Computed values

PBEsol gives La$_3$Sn$_4$ [Cmcm, orthorhombic] a K$_0$ of 60 GPa.
r2SCAN predicts that Nd$_2$Ni$_2$In [P4/mbm, tetragonal] has a G of 33 GPa and a Young's modulus E of 86 GPa.
r2SCAN+rVV10 gives TaGeAs [P4/nmm, tetragonal] a net spin moment of 0.00 μB per atom.
r2SCAN predicts that TaCo$_3$Ga$_2$ [P$\bar{3}$m1, trigonal] has a K$_0$ of 204 GPa.
RPBE gives the (001) surface plane of epsilon-Cu$_3$Sn [Pmmn, orthorhombic] a DFT-RPBE adsorption energy E$_{ads}$ of H of -0.102 eV, a ΔE_CO* (RPBE) of -0.36 eV and a RPBE adsorption energy difference ΔE_H − ΔE_CO of 0.25 eV.
r2SCAN predicts that the (20$\bar{2}$1) surface plane of ScBe$_5$ [P6/mmm, hexagonal] has a vacuum work function of 4.23 eV.
r2SCAN predicts that Al$_3$Hf$_{16}$N$_{12}$Cl [P6$_3$/mmc, hexagonal] (spin-unpolarized) has a crystallographic density D$_x$ of 12.01 g/cm³, a cohesive energy of 6.84 eV per atom and a density of states at the Fermi level of 0.196 per eV per atom.
HSE06 gives CuPt-ordered Ga$_{0.5}$Al$_{0.5}$As [R3m, rhombohedral] a calculated minimum direct energy gap of 1.72 eV and a calculated band gap with SOC of 1.61 eV.
RPBE predicts that the (112) surface plane of GdPd$_2$Si$_2$ [I4/mmm, tetragonal] (slab: large) has a DFT-RPBE adsorption energy E$_{ads}$ of H of -0.27 eV, a ΔE_CO* (RPBE) of -0.729 eV and a RPBE adsorption energy difference ΔE_H − ΔE_CO of 0.46 eV.
r2SCAN+rVV10 predicts that SrBi$_2$Te$_4$ [R$\bar{3}$m, rhombohedral] has a K$_0$ of 30 GPa.
r2SCAN gives the (010) surface plane of Ca$_2$LaAg$_3$ [Cmmm, orthorhombic] (remark: on (010), N next to Ca, H to Ag, Ca and La) a r²SCAN co-adsorption energy of adjacent NH$_3$ fragments of -1.58 eV.
r2SCAN predicts that the (110) surface plane of TiVCu$_2$ [P4/nmm, tetragonal] has a vacuum work function of 4.54 eV.